DFT results

At the r2SCAN+rVV10 level, RbKCuTaSe<sub>4</sub> [F222] shows a shear modulus of 10 GPa and a Young's modulus of 26 GPa. According to r²SCAN, NaLiLa<sub>4</sub>Co<sub>2</sub>O<sub>12</sub> [P-1] has a shear modulus of 52 GPa and a Young's modulus of 133 GPa. According to r2SCAN+rVV10, PbGaF<sub>7</sub> [C2/m] has a shear modulus of 49 GPa and a Young's modulus of 118 GPa. At the r2SCAN+rVV10 level, NaRhP<sub>2</sub>O<sub>7</sub> [P2<sub>1</sub>/c] shows a shear modulus of 52 GPa and a Young's modulus of 132 GPa. At the r2SCAN+rVV10 level, CaMgS<sub>2</sub> [P3m1] shows a shear modulus of 17 GPa and a Young's modulus of 47 GPa. According to r²SCAN, Mg<sub>3</sub>Pt<sub>3</sub>Au<sub>2</sub>B [C2/m] has a shear modulus of 43 GPa and a Young's modulus of 117 GPa. At the GGA-PBEsol level, Y5Ni8Rh4 [I-4m2] shows a shear modulus of 52 GPa and a Young's modulus of 139 GPa. According to r2SCAN+rVV10, Ta<sub>2</sub>Se [P4/nmm] has a shear modulus of 48 GPa and a Young's modulus of 123 GPa. At the r²SCAN level, CsC<sub>6</sub>O<sub>3</sub>NH<sub>4</sub> [P2<sub>1</sub>/c] shows a shear modulus of 4 GPa and a Young's modulus of 12 GPa. At the r²SCAN level, SrSn3Nb8O24 [P1] shows a shear modulus of 56 GPa and a Young's modulus of 143 GPa. At the r2SCAN+rVV10 level, K<sub>4</sub>PbF<sub>6</sub> [R-3c] shows a shear modulus of 10 GPa and a Young's modulus of 26 GPa. According to r²SCAN, W<sub>3</sub>Ge [P4/mmm] has a shear modulus of 159 GPa and a Young's modulus of 397 GPa.